Computed values

At the DFT-HSE06 level, Hf2NbB6 in P6/mmm, hexagonal shows a ΔEf of -1.0 eV/atom.
According to rev-vdW-DF2, Hf3Sn3S2Se10 in Cm, monoclinic has a cell volume per atom of 25 Å^3/atom.
At the DFT-HSE06 level, VCu in Pm-3m, cubic shows a cell volume per atom of 13 Å^3/atom.
According to DFT-r2SCAN, CdHgSSe in Ima2 has an energy per atom referenced to the Pmm2 atomic arrangement of -0.510 meV/atom.
According to DFT-HSE06, TaMoN2 in Pmm2 (Pmm2 order with 17% unlike pairs) has a calculated band gap Eg of 0.0 eV.
According to DFT-r2SCAN, Ag3BiSe4 in Pmm2, orthorhombic has a cell volume per atom of 28 Å^3/atom.
At the HSE06+D3(BJ) level, C4H6I2N2Zn in Cmcm, orthorhombic (pressure: 4 GPa) shows a calculated Eg (direct) of 4.587 eV.
At the DFT (LDA) level, Se2S in P1, triclinic (biaxial ε∥ = -1.2%, (001) plane) (remark: doubtful) shows a reciprocal of the direction-averaged inverse hole effective mass of 1.217 mₑ.
At the DFT-PBEsol level, Mg6Rh4ZnCdSi4 in Cm, monoclinic shows a cell volume per atom of 16 Å^3/atom.
At the BLYP level, Sc2MnAgC in P4/mmm, tetragonal shows a ΔEf of -0.5 eV/atom.
According to DFT-r2SCAN, AlGa in R-3m, rhombohedral has a calculated band gap Eg of 0.0 eV.
According to DFT-PBEsol, Heusler TiCo2Al has a cell volume per atom of 12 Å^3/atom.
At the MACE-MPA-0 (machine-learned potential) level, MgMn4S4Te in I-4m2, tetragonal shows a single-crystal elastic constant C44 of 17.50 GPa, a Hill-averaged Poisson ratio of 0.368, an aggregate compressional wave velocity VP of 4.197 km/s, a S-wave velocity of the polycrystalline material of 1.916 km/s and a Debye temperature (elastic) of 221.4 K.
At the DFT-PBEsol level, FeCo2Pt4Ni in P2/m (+0.5% biaxial strain in the (100) plane) shows a longest Ni bond length in the first coordination shell of 2.684 Å and a strain perpendicular to the (100) plane of -0.475 %.
According to N12, LaIr3Ni2 in P6/mmm, hexagonal has a DOS within ~0.2 eV of EF of 0.876 states/eV per atom, an arithmetic mean of the Voigt and Reuss shear moduli of 88.50 GPa, a Young's modulus E in the Hill approximation of 232.5 GPa, a single-crystal elastic constant C11 of 316.6 GPa, a single-crystal elastic constant C12 of 169.9 GPa and a single-crystal elastic constant C13 of 137.7 GPa.
At the DFT-HSE06 level, Y3Co2In4 in P-6, hexagonal shows a ΔEf of -0.3 eV/atom.